Computed values

| compound | space group | system | theory | specific surface energy [J m-2] |
|---|---|---|---|---|
| TcSn4Hg3Ag7LiTe8Se8 | P1 | (-111) slab | r2SCAN+rVV10 | 0.37 |
| LaMoB4 | Pbam | (010) surface | DFT (r2SCAN) | 2.04 |
| MoB2S4 | R3 | (0001) slab | r2SCAN+rVV10 | 0.14 |
| Sn2HgLi2F12 | Cmm2 | (110) slab | r2SCAN+rVV10 | 0.36 |